First-principles data

Crystal  Symmetry  Case  Theory  Result
TaNiCo4  F-43m, no. 216  -  r2SCAN+rVV10  heat of formation -0.05 eV atom⁻¹
Cu2HgSiSe4  I-42m  -3% biaxial strain in the (001) plane  HSE06  calculated band gap Eg 1.21 eV